Computed values

DFT (r2SCAN) run on Sc2ZrNiIr2Al3 (space group Amm2) finished: absorption of a small sphere in water (400 to 700 nm) = 14 μm²/μm³, absorption of a small sphere in water (700 to 1350 nm) = 5.5 μm²/μm³
hybrid DFT (HSE06) run on Li2LaYTe4 (space group P2/m) finished: calculated least direct gap = 1.56 eV, calculated band gap with spin-orbit coupling = 1.30 eV, calculated least direct gap with spin-orbit coupling = 1.31 eV
r²SCAN+rVV10 run on CaLa3Y2Te6 (space group C2/m) finished: nearest neighbours (Y–Te) = 3.06 Å, nearest neighbours (Ca–Te) = 3.10 Å, nearest neighbours (La–Te) = 3.21 Å
DFT (r2SCAN) run on Ir2Ga5 (space group C2/c) finished: wavelength (dip in reflectance) = 520 nm, reflectance (dip in reflectance) = 48 %